Al2TeSe (R3m) by PBE+D3(BJ) => volume 27.3 Å³ per atom
ordered Cd$_{0.5}$Hg$_{0.5}$Br$_{2}$ (C2/m, monoclinic) by HSE06@PBE => calculated smallest direct gap 3.107 eV
Na2Mn2AsSb (P4mm) by PBEsol => lattice constant a 4.171 Å, lattice constant c 7.249 Å
(010)-oriented Ag1 Hf1 Rb1 Te3 surface (P2$_{1}$/m, monoclinic), slab thickness = 4.2 Å by HSEsol => electron affinity 3.54 eV
PtPd5Si3 (Amm2), neutral Pd vacancy (site 1 of 3), 36-atom cell, from the pure elements by PET-OMAD-S (machine-learned potential) => formation energy 1.54 eV
palladium diselenide (PdSe$_{2}$) (Pa$\bar{3}$, cubic), (001) face, slab thickness = 15.8 Å by LDA (remark: doubtful: it includes the strain energy of another functional's geometry) => surface energy 0.52 J/m²
(110)-oriented NaCl-type lithium iodide surface, slab thickness = 6.3 Å by PBEsol => surface energy 0.27 J/m²
hessite (silver(I) telluride), (010) face, slab thickness = 6.8 Å by PBE => mean distance to the nearest neighbour 2.759 Å, distance between the film's outermost nuclei 6.011 Å, shortest distance between two atoms 2.722 Å
Pt1 S2 Se4 Sn2 (Cm, monoclinic), 2D sheet, 1-layer slab by PBE+D3(BJ) => cleavage energy 0.39 J/m²
TaNbP2 (Pc), (010) surface, 9.4 Å film by PBEsol => work function 4.03 eV
Mg4 Na4 P1 Sb3 (Cm, monoclinic), Sb$_\text{P}^{0}$, 48-atom simulation cell, with respect to the elemental phases by r²SCAN+D4 (remark: doubtful: it includes the strain energy of another functional's geometry) => formation energy -0.02 eV
Nowotny–Juza lithium zinc nitride, N$_\text{i}^{0}$, 48-atom simulation cell, with respect to the elemental phases by MACE-MPA-0 (machine-learned potential) => formation energy 2.43 eV
Ge2 Hf3 Rh3 Si1 (P$\bar{6}$, hexagonal) by PBE => density of states within about 0.4 eV of the Fermi level 0.571 states/eV per atom
(11$\bar{2}$0)-oriented Ge1 S1 Se1 Sn1 surface (R3m, rhombohedral), slab thickness = 6.0 Å by HSE06@PBE => ionization potential 5.32 eV
Si2SnGe (P4/mmm) by PET-OMAD-S (machine-learned potential) => elastic Debye temperature 305.3 K
aluminium fluoride (AlF$_{3}$) (Cmcm, orthorhombic), V$_\text{Al}^{0}$ (site 2 of 2), supercell size: 24 atoms, chemical potential limit: F-rich by SevenNet-0 (machine-learned potential) => formation energy 3.44 eV
Cl4 Mg1 Na2 (Pbam, orthorhombic) by PW91 (remark: doubtful: it includes the strain energy of another functional's geometry) => formation energy -1.89 eV per atom
ordered Si$_{0.125}$Ge$_{0.875}$ (R3, rhombohedral) by PBE => density of states within about 0.4 eV of the Fermi level 0.202 states/eV per atom, energy of mixing from Si and Ge in the Ia-3 structure 10.93 meV/atom
ordered Sc$_{0.5}$In$_{0.5}$N (P3m1, trigonal) by r2SCAN => mean electron effective mass 0.22 electron masses
Bi4 Ge1 Sn1 Te8 (C2/m, monoclinic), 2D sheet, layer count 2 by rev-vdW-DF2 => mean electron effective mass 0.10 electron masses
Al1 Zn1 (Pmma, orthorhombic) by PBEsol => density 4.959 g/cm³, mean distance to the nearest neighbour 2.746 Å, mean distance from Al to its 12 nearest neighbours 2.798 Å, mean distance from Zn to its 12 nearest neighbours 2.796 Å
Al2 Ga1 In1 Sb4 (P$\bar{4}$2m, tetragonal) by PBEsol => Vickers hardness (empirical estimate) 4.045 GPa, longitudinal speed of sound in a polycrystal 4.169 km/s, transverse speed of sound in a polycrystal 2.324 km/s, elastic Debye temperature 246.9 K
CaF2-type cobalt disilicide, Pt$_\text{Co}$, 1 out of 8 by PBEsol => density of states within about 0.4 eV of the Fermi level 0.298 states/eV per atom
(11$\bar{2}$0)-oriented ordered Mg$_{0.5}$Zn$_{0.5}$Se surface (P3m1, trigonal), slab thickness = 4.1 Å by PBEsol => surface energy 0.37 J/m²
Au3 In1 (Pmmn, orthorhombic), V$_\text{In}^{0}$, 32-atom host supercell by PBEsol => density of states within about 0.4 eV of the Fermi level 0.324 states/eV per atom
chromium metal (Cr), (001) thin film, approximately 10 Å thick, with Ni on the outermost Cr sites by PBE (remark: doubtful) => net magnetic moment 0.00 μB per atom
(11$\bar{2}$0)-oriented Ni1 Si4 Ti1 surface (R$\bar{3}$m, rhombohedral), slab thickness = 3.6 Å by PBEsol => density of states within about 0.2 eV of the Fermi level 0.499 states/eV per atom
beta-silicon nitride (P6$_{3}$/m, hexagonal) by r2SCAN => calculated band gap 4.89 eV [observed: Si3N4 (amorphous): band gap = 5.0 eV (approximate value)]
Cd1 Cu1 O4 Sn2 (P4mm, tetragonal) by LDA => density of states within about 0.4 eV of the Fermi level 0.229 states/eV per atom
CsRb (P4/mmm) by PBE (remark: doubtful) => mean Fermi velocity 4.547 10⁵ m/s
BaZnO2 (P3121), (10-10) surface, 17.0 Å film by LDA => ionization potential 4.54 eV
ordered Mg$_{0.25}$Zn$_{0.75}$S (P3m1, trigonal), V$_\text{Zn}^{0}$ (site 1 of 3), 32-atom simulation cell, with respect to the elemental phases by revPBE (remark: doubtful: it includes the strain energy of another functional's geometry) => formation energy 4.09 eV